Simulation summary

* Si(111):Cl, reaction GeCl2(g) + Cl* → GeCl3* (insertion in a surface bond) at a surface Si atom, simulation box cross-sectional area: 1.15 nm2: r²SCAN+rVV10 (remark: its k-points omit Γ, so the gap may be too wide) calculated gap of the thin slab with its surface states (before the step) 1.19 eV, calculated gap of the thin slab with its surface states (at the transition state) 1.17 eV, calculated gap of the thin slab with its surface states (with the products adsorbed) 1.20 eV
* a-Si3N4 surface at coverages of 4.3 nm⁻² for NH2 and 4.3 nm⁻² for NH, etch step (*N)2(*NH)Si(NH2) + HF(g) + HF(g) → (*N)2SiF(NH2)···*NH2 + HF(g) (HF adding across the Si-N back bond (to *NH), with a second HF as the proton's relay), at the Si that starts bonded to N at 1.71, N at 1.71, N at 1.81 and N at 1.85 Å, 1.16 nm² cell: HSE06-D3(BJ)//r²SCAN+rVV10 (remark: one patch of a glass that a learned potential made; one site of one small amorphous model; the saddle covers only a later part of the step; the surface is metastable, as it has a lower form) calculated gap of the thin slab with its surface states (at the transition state) 4.79 eV
* amorphous SiO2 with 4.1 F per nm², etch step (*O)2SiF2 + CH3F(g) → (*O)SiF3 + *OCH3 (CH3F breaking the Si-O back bond), at the Si that starts bonded to F at 1.56, F at 1.58, O at 1.60 and O at 1.61 Å, whose 1.61 Å bond breaks, 1.45 nm² cell: HSE06-D3(BJ)//r²SCAN+rVV10 (remark: one edge is a state of the slab's back; one patch of a glass that a learned potential made; one site of one small amorphous model; the surface is metastable, as it has a lower form) calculated gap of the thin slab with its surface states (before the step) 7.63 eV, highest occupied level of the slab (before the step, relative to vacuum) -9.82 eV, lowest unoccupied level of the slab (before the step, relative to vacuum) -2.19 eV, calculated gap of the thin slab with its surface states (at the transition state) 4.92 eV, calculated gap of the thin slab with its surface states (with the products adsorbed) 6.98 eV